Computed values

S (Cmmm)
functional: PBE
electronic DOS in a window of about ±0.2 eV centered on the Fermi energy: 0.464 states/eV per atom
average electron speed at the Fermi level: 14.66 10⁵ m/s